Computed values

With r2SCAN, we obtain for Al₂As₄BeSi (211) (space group I-42m) a surface energy of 0.96 J/m². With r2SCAN, we obtain for KO₆SbTi₂ (space group P-3) a ρ of 3.85 g/cc, a formation energy ΔE_cp relative to the most competing phases of 40 meV atom⁻¹ and an atomization energy per atom of 5.63 eV/atom. Calculations on tantalum triselenide (space group P2₁/m) (wavelength: 633, thickness: 10) with r2SCAN yield a b* of 5, a C* (CIE L*C*h) of 5, a fraction of incident solar radiation absorbed by a flat surface of 59 %, a light transmittance τ_v of a layer of thickness 10 nm under daylight illumination of 43 %, a spectral bandwidth of optical hyperbolicity of 0.05 eV and a difference in reflectivity between polarization directions at a wavelength of 633 nm of 32 points. With r2SCAN, we obtain for BaF₂O₃W (space group P2₁) a bulk modulus of 47 GPa. Calculations on Ba₄FeO₁₂Sb₂Sr (space group Fmm2) with r²SCAN+U (remark: the magnetic order is undecided) yield a magnetic moment per atom of 0.00 μ_B/atom. Calculations on LiAlSiS4 (space group C2221) with r²SCAN+rVV10 yield a ρ of 2.11 g/cc, a formation energy ΔE_cp relative to the most competing phases of 41 meV atom⁻¹ and an atomization energy per atom of 4.33 eV/atom. With PBEsol, we obtain for Ag₅CaCd (space group I-4m2) a bulk modulus of 85 GPa. With HSE06, we obtain for Ba2Pb2Ti3O10 (space group Fmm2) a computed smallest direct band-gap energy E_g,dir of 3.83 eV and a computed E_g^SOC of 3.58 eV.